Ru (elemental ruthenium) (P6_3/mmc, hexagonal), Hf_Ru at the prismatic ⟨a⟩ edge dislocation, Burgers vector b = 1/3⟨11-20⟩, dislocation line ∥ [0001], glide plane (1-100), defect spacing along the line 8.5 Å by PBEsol => distance from Hf to its nearest atom (in the bulk) 2.69 Å, Löwdin charge of Hf (in the bulk) -0.04 e